Q: What does PBEsol give for Sr₂CrNbO₆ (space group C2/m) (pressurized to 6 GPa) (remark: not the ground state)?
A: The maximum spin magnetic moment on a single atom is 2.304 Bohr magnetons.